With DFT (r2SCAN), we obtain for an In atom (bonded to 5 O; 3.73 Å from the defect) at an O vacancy (charge +2; the missing O was bonded to 3 In and 1 Ga; nearest metals Ga at 2.2 Å, In at 2.3 Å, In at 2.4 Å, In at 2.5 Å and Zn at 3.2 Å) in non-crystalline In–Ga–Zn oxide with [In]:[Ga]:[Zn] = 3:1:2 (remark: such values missed their lab check, which had only other elements; a learned potential made the glass) a ¹¹⁵In nuclear quadrupole coupling constant (C_Q) of 220 MHz and a η (EFG) of 0.79.
With DFT (r2SCAN), we obtain for an In atom (bonded to 5 O and 1 H; to 6 O without the defect; 1.96 Å from the defect) at an O vacancy holding one H (charge -1; as H on metal; the missing O was bonded to 3 In; nearest metals In at 2.0 Å, In at 2.2 Å, In at 2.3 Å, Ga at 3.2 Å and Zn at 3.6 Å) in underdense amorphous InGaZnO4 of density 4.75 g/cm³ (remark: such values missed their lab check, which had only other elements; a learned potential made the glass; it may ionize in a larger cell; metals trap two of the electrons, and in HSE06 such forms are almost never as stable as charge +1; the sign means little, as η is near 1) a ¹¹⁵In nuclear quadrupole coupling constant (C_Q) of -219 MHz and a η (EFG) of 0.98.
Calculations on an In atom (neighbours O at 2.11, 2.18, 2.18, 2.39, 2.40 and 2.44 Å; nearest metal Zn at 3.06 Å; 2.57 Å from the defect) at an O vacancy (charge +2; the missing O was bonded to 2 In, 1 Ga and 1 Zn; nearest metals Ga at 2.1 Å, Zn at 2.4 Å, In at 2.4 Å, In at 2.6 Å and Ga at 3.2 Å) in non-crystalline In–Ga–Zn oxide with [In]:[Ga]:[Zn] = 2:1:2 with LAK on r²SCAN geometries (remark: such values missed their lab check, which had only other elements; a learned potential made the glass) yield a ¹¹⁵In nuclear quadrupole coupling constant (C_Q) of -267 MHz and a η (EFG) of 0.70.
Calculations on an In atom (bonded to 6 O at 2.10 to 2.35 Å) in amorphous In-Ga-Zn oxide (In:Ga:Zn = 4:1:1) (defect-free, quenched sample 3) with DFT (r2SCAN) (remark: such values missed their lab check, which had only other elements; a learned potential made the glass) yield a ¹¹⁵In nuclear quadrupole coupling constant (C_Q) of 161 MHz and a η (EFG) of 0.83.
Calculations on an In atom (bonded to 5 O; to 6 O without the defect; 3.90 Å from the defect) at interstitial H (charge -1; as a hydroxyl; nearest metals In at 2.6 Å, Zn at 2.7 Å, In at 2.7 Å, In at 2.7 Å and Zn at 2.8 Å) in amorphous indium zinc oxide with an atomic In:Zn ratio of 2:1 with DFT (r2SCAN) (remark: such values missed their lab check, which had only other elements; a learned potential made the glass; it may ionize in a larger cell; metals trap two of the electrons, and in HSE06 such forms are almost never as stable as charge +1; the sign means little, as η is near 1) yield a ¹¹⁵In nuclear quadrupole coupling constant (C_Q) of 211 MHz and a η (EFG) of 0.93.
Calculations on an In atom (bonded to 6 O; to 5 O without the defect; 2.80 Å from the defect) at interstitial H (charge -1; as a hydroxyl; nearest metals Zn at 2.4 Å, Zn at 2.7 Å, In at 2.7 Å, In at 2.7 Å and In at 2.8 Å) in non-crystalline In–Ga–Zn oxide with [In]:[Ga]:[Zn] = 1:3:6 with DFT (r2SCAN) (remark: such values missed their lab check, which had only other elements; a learned potential made the glass; metals trap two of the electrons, and in HSE06 such forms are almost never as stable as charge +1; includes a lasting rearrangement of the glass) yield a ¹¹⁵In nuclear quadrupole coupling constant (C_Q) of -151 MHz and a η (EFG) of 0.25.
Calculations on an In atom (bonded to 5 O at 2.04 to 2.20 Å) in non-crystalline In–Ga–Zn oxide with [In]:[Ga]:[Zn] = 5:1:6 (defect-free quenched configuration #4) with DFT (r2SCAN) (remark: such values missed their lab check, which had only other elements; a learned potential made the glass) yield a ¹¹⁵In nuclear quadrupole coupling constant (C_Q) of -141 MHz and a η (EFG) of 0.82.
Calculations on an In atom (bonded to 6 O; 2.71 Å from the defect) at interstitial H (charge -1; as H on metal; nearest metals In at 1.8 Å, Ga at 2.6 Å, Zn at 2.7 Å, Zn at 2.7 Å and In at 2.7 Å) in amorphous In-Ga-Zn oxide (In:Ga:Zn = 2:1:1) with LAK on r²SCAN geometries (remark: such values missed their lab check, which had only other elements; a learned potential made the glass; usually not the lowest form at this charge; includes a lasting rearrangement of the glass) yield a ¹¹⁵In nuclear quadrupole coupling constant (C_Q) of -178 MHz.
Calculations on an In atom (bonded to 6 O at 2.09 to 2.47 Å) in amorphous In-Ga-Zn oxide (In:Ga:Zn = 5:1:3) (defect-free, quenched sample 2) with HSE06 on r²SCAN geometries (remark: such values missed their lab check, which had only other elements; a learned potential made the glass) yield a ¹¹⁵In nuclear quadrupole coupling constant (C_Q) of -187 MHz.
Calculations on an In atom (bonded to 6 O; 3.94 Å from the defect) at an O vacancy holding two H (charge +2; as one H on metal and a hydroxyl; the missing O was bonded to 3 In; nearest metals In at 2.0 Å, In at 2.2 Å, In at 2.2 Å, Ga at 3.0 Å and Zn at 3.1 Å) in non-crystalline In–Ga–Zn oxide with [In]:[Ga]:[Zn] = 4:2:3 with HSE06 on r²SCAN geometries (remark: such values missed their lab check, which had only other elements; a learned potential made the glass) yield a ¹¹⁵In nuclear quadrupole coupling constant (C_Q) of -154 MHz.
With r²SCAN with semicore states, we obtain for an In atom (bonded to 5 O at 2.08 to 2.27 Å) in amorphous In-Zn oxide (In:Zn = 1:1) (defect-free, quenched sample 3) (remark: such values missed their lab check, which had only other elements; a learned potential made the glass) a ¹¹⁵In nuclear quadrupole coupling constant (C_Q) of -140 MHz.
Calculations on an In atom (bonded to 5 O at 2.04 to 2.19 Å) in amorphous In-Ga-Zn oxide (In:Ga:Zn = 1:1:4) (defect-free, quenched sample 3) with HSE06 on r²SCAN geometries (remark: such values missed their lab check, which had only other elements; a learned potential made the glass) yield a ¹¹⁵In nuclear quadrupole coupling constant (C_Q) of 270 MHz.
With LAK on r²SCAN geometries, we obtain for an In atom (bonded to 6 O; 3.06 Å from the defect) at interstitial H (charge -1; as H on metal; nearest metals Ga at 1.5 Å, In at 1.9 Å, In at 3.1 Å, Ga at 3.2 Å and Ga at 3.2 Å) in amorphous In-Ga oxide (In:Ga = 1:1) (remark: such values missed their lab check, which had only other elements; a learned potential made the glass; usually not the lowest form at this charge) a ¹¹⁵In nuclear quadrupole coupling constant (C_Q) of 290 MHz.
Calculations on an In atom (neighbours O at 2.10, 2.15, 2.20, 2.21, 2.22 and 2.23 Å; nearest metal In at 3.20 Å; 2.76 Å from the defect) at interstitial H (charge +1; as a hydroxyl; nearest metals In at 2.5 Å, In at 2.5 Å, In at 2.6 Å, In at 2.7 Å and In at 2.8 Å) in am-In2O3 with DFT (r2SCAN) (remark: such values missed their lab check, which had only other elements; a learned potential made the glass) yield a ¹¹⁵In nuclear quadrupole coupling constant (C_Q) of -123 MHz and a η (EFG) of 0.45.
Calculations on an In atom (bonded to 6 O at 2.09 to 2.30 Å) in amorphous indium gallium oxide with an atomic In:Ga ratio of 3:1 (defect-free quenched configuration #1) with LAK on r²SCAN geometries (remark: such values missed their lab check, which had only other elements; a learned potential made the glass) yield a ¹¹⁵In nuclear quadrupole coupling constant (C_Q) of 119 MHz.
With HSE06 on r²SCAN geometries, we obtain for an In atom (bonded to 5 O; 2.66 Å from the defect) at interstitial H (charge -1; as a hydroxyl; nearest metals Zn at 2.5 Å, In at 2.7 Å, In at 2.8 Å, Ga at 2.9 Å and Zn at 2.9 Å) in amorphous In-Ga-Zn oxide (In:Ga:Zn = 2:2:1) (remark: such values missed their lab check, which had only other elements; a learned potential made the glass; it may ionize in a larger cell; metals trap two of the electrons, and in HSE06 such forms are almost never as stable as charge +1; includes a lasting rearrangement of the glass) a ¹¹⁵In nuclear quadrupole coupling constant (C_Q) of -169 MHz.
Calculations on an In atom (bonded to 5 O and 1 H; to 5 O without the defect; 1.98 Å from the defect) at an O vacancy holding one H (charge +1; as H on metal; the missing O was bonded to 4 In; nearest metals In at 2.2 Å, In at 2.3 Å, In at 2.5 Å, In at 2.7 Å and Zn at 2.9 Å) in amorphous In-Zn oxide (In:Zn = 5:1) with DFT (r2SCAN) (remark: such values missed their lab check, which had only other elements; a learned potential made the glass; the sign means little, as η is near 1) yield a ¹¹⁵In nuclear quadrupole coupling constant (C_Q) of 228 MHz and a η (EFG) of 0.98.